{"compound": "ordered Mg0.5Zn0.5Se", "space_group": "#115", "system": "Mg-site Gd (Gd_{Mg}), ordered alloy", "method": "DD-RSH-CAM", "r_min(Gd–Se), charge state q = +1 [Å]": 2.73, "Gd off-site displacement, q = +1 [Å]": 0.02, "r_min(Gd–Se), charge state q = -1 [Å]": 2.74, "Gd off-site displacement, q = -1 [Å]": 0.34}